Compound; Symmetry; Case; Functional; CBM depth below vacuum [eV]
Cu2MgSnTe4; No. 121; (101) slab, top layer a half-occupied layer of Mg, then Te, from the bulk band edges; HSE06 hybrid DFT; 4.7
AsBiTe3; No. 11; (10-1) slab, top layer 2 Te, then As, from the bulk band edges; HSE06 hybrid DFT; 4.4
AlGa7P8; No. 216; (110) slab, top layer Ga3AlP4, then Ga4P4, from the bulk band edges; HSE06 hybrid DFT; 3.5
O3SZn4; No. 121; (001) slab, top layer a half-occupied layer of Zn, then OS, from the bulk band edges; HSE06 hybrid DFT; 3.9